Computed values

With HSE06 hybrid DFT, we obtain for CeY<sub>2</sub>UO<sub>8</sub> in Pmmm a computed minimum direct band gap of 2.85 eV, a computed band gap including spin-orbit coupling of 2.72 eV and a computed E<sub>g</sub>^dir (with SOC) of 2.75 eV.